## 4H hexagonal silver(0001), film thickness 11.8 Å
CHGNet 0.3.0 (machine-learned potential) results
surface energy γ: 0.48 J m⁻²
measured: Ag (Fm-3m): mean surface energy = 1.14 J/m² (crystal-vapour)

## W2Ni(001) (space group I4/mmm, no. 139), film thickness 8.3 Å
DFT-PBEsol results
electron work function: 4.03 eV

## beta-InGaO3(001), film thickness 17.7 Å
DFT-PBEsol results
surface energy γ: 1.45 J m⁻²

## manganese antimonide(10-10) (space group P6_3/mmc, no. 194), film thickness 6.9 Å
DFT-PBEsol results
theoretical band gap: 0.00 eV

## 4H-tin disulfide, two-dimensional structure, 2-layer
DFT (LDA) results
CBM depth below vacuum: 5.50 eV
measured: SnS2 (P-3m1): electron affinity = 4.16 eV (single crystal, 300 K, slight surface contamination, possible band bending, XPS and IPES)

## ScAlN2(11-20) (space group R-3m, no. 166), film thickness 4.5 Å
DFT-PBEsol results
E_vac − E_VBM: 3.65 eV

## BaSrTiHfO6(100) (space group I-4, no. 82), film thickness 8.5 Å
DFT-PBEsol results
average nearest-neighbor distance: 2.051 Å
distance between the top and bottom atomic planes of the slab: 7.772 Å
shortest interatomic distance: 1.757 Å

## zinc blende SiGe
DFT-PBEsol results
average volume per atom: 21.2 A^3/atom

## Nb2WCN2 (space group Amm2), neutral W vacancy, 30-atom cell
DFT (r2SCAN) results
near-Fermi-level density of states (DOS, window half-width ≈ 0.4 eV): 0.296 states/eV per atom

## Fe3CoPdNi(010) (space group Cm, no. 8), film thickness 5.4 Å
DFT-PBEsol results
average nearest-neighbor distance: 2.406 Å
distance between the top and bottom atomic planes of the slab: 3.890 Å
shortest interatomic distance: 2.359 Å

## CoNiAsP (space group Pmm2, no. 25)
DFT-PBEsol results
remark: doubtful: the cell and its end members may not have kept one structure
energy of mixing ΔE_mix (reference states: CoNiAs2 and CoNiP2, both in space group Pmma): 15.93 meV per atom

## PbSnSSe (space group R3m, no. 160)
DFT-PBEsol results
formation energy: -0.52 eV per atom

## GaAlAs2(11-20) (space group P3m1, no. 156), film thickness 12.0 Å
HSE06@PBE results
theoretical minimum direct band gap: 2.074 eV

## SnSi3C2Ge2 (space group R3m, no. 160), neutral O interstitial defect (O_i), 32-atom supercell, elemental reference states
MACE-MPA-0 (machine-learned potential) results
defect formation enthalpy ΔHf: -2.38 eV

## ZrCl, S substituting for Cl in a sheet, 25% S
WC results
remark: doubtful
near-Fermi-level density of states (DOS, window half-width ≈ 0.4 eV): 0.385 states/eV per atom

## HfZrS4 (space group P-3m1, no. 164), P dopant on a S site (PS) (site 3 of 4), on 1 of 24 sublattice sites
hybrid DFT (HSE06) results
remark: doubtful
theoretical max. energy gap near EF: 0.789 eV
total magnetic moment per cell: 0.499 Bohr magnetons
largest local spin magnetic moment μ_spin: 0.093 Bohr magnetons